Calculated properties

W_Ga + H near the interface of amorphous Al2O3 on amorphous InGaZnO4, depth in a-InGaZnO4 = 6.7 Å, relative to interface 1 by r2SCAN (remark: one site in one model; this method missed its lab check) -> O-H bond length (charge state +4) 0.972 Å, harmonic O-H stretch wavenumber (charge state +4) 3652 cm-1, anharmonic O-H stretch wavenumber (charge state +4) 3470 cm-1, harmonic O-D stretch wavenumber (charge state +4) 2659 cm-1, anharmonic O-D stretch wavenumber (charge state +4) 2562 cm-1
an O vacancy with added 2 H near the interface of amorphous SiO2 on amorphous InGaZnO4 (model 2), 0.4 Å into the amorphous SiO2 from interface 1 by r2SCAN (remark: one site in one model; the passivant doesn't stay bonded at the defect; its depth differs with its charge; this method missed its lab check) -> O-H bond length (charge state +4) 0.971 Å, harmonic O-H stretch wavenumber (charge state +4) 3678 cm-1, anharmonic O-H stretch wavenumber (charge state +4) 3501 cm-1, harmonic O-D stretch wavenumber (charge state +4) 2678 cm-1, anharmonic O-D stretch wavenumber (charge state +4) 2583 cm-1
W on In's site with added H near the interface of amorphous HfO2 on amorphous In3GaZn2O8, 6.6 Å into the amorphous In3GaZn2O8 from interface 1 by r2SCAN (remark: one site in one model; this method missed its lab check) -> O-H bond length (charge state +4) 0.970 Å, harmonic O-H stretch wavenumber (charge state +4) 3686 cm-1, anharmonic O-H stretch wavenumber (charge state +4) 3505 cm-1, harmonic O-D stretch wavenumber (charge state +4) 2683 cm-1, anharmonic O-D stretch wavenumber (charge state +4) 2587 cm-1